DFT results

Crystal & Symmetry & Case & Method & Remark & Result \\
\hline
splitting of surface-bound Ta(CH₃OH)(CH₃O)₃(NH₂) into surface-bound Ta(CH₃O)₃(NH₂) and CH₃OH on the nitrogen-terminated (10-11) face of the epsilon phase of TaN & - & - & harmonic transition-state theory on rev-vdW-DF2 & this method missed its lab check on barriers & decadic logarithm of the forward rate coefficient in s⁻¹ at 200 °C 9.1; decadic logarithm of the forward rate coefficient in s⁻¹ at 300 °C 9.9; decadic logarithm of the forward rate coefficient in s⁻¹ at 400 °C 10.5; log10 of the site-normalized backward rate constant in s⁻¹ at unit coverages, 300 °C 0.9 \\
diamond cubic Si & Fd-3m & Sb on Si's site next to interstitial C, net spin 0 μB at charge +1 and 1 μB at charge 0 & DD-r2SCAN & - & ΔQ in the one-dimensional configuration coordinate diagram (+1/0) 1.96 amu^½ Å; largest atomic displacement between the +1 and 0 charge states 0.30 angstrom \\
cyclic C(CH₂CO)CHCHCHCH adsorbed on the Ir(100) surface & - & - & rev-vdW-DF2 & - & smallest bond length between O of the adsorbate and Ir of the surface 2.24 angstrom; smallest bond length between C of the adsorbate and Ir of the surface 1.97 angstrom; d_O–C of the adsorbed species 1.26 angstrom; longest C–C bond in the adsorbed species 1.53 angstrom \\
V_O near the a-Al₂O₃/1L-MoS₂ interface & - & d = 2.8 Å from interface 2 into a-Al₂O₃, local coordination 3 × Al & HSE06+D3(BJ) & one site in one model; one charge is only metastable; includes a wider rearrangement of the stack; this method missed its lab check & (+1/0) charge transition level above the VBM of monolayer MoS₂ 2.48 eV; E_CBM(monolayer MoS₂) − ε(+1/0) -0.36 eV; E(+1/0) − E_V, with E_V of amorphous Al₂O₃ 3.48 eV; thermodynamic transition level (+1/0), energy below the conduction band minimum of amorphous Al₂O₃ 1.96 eV \\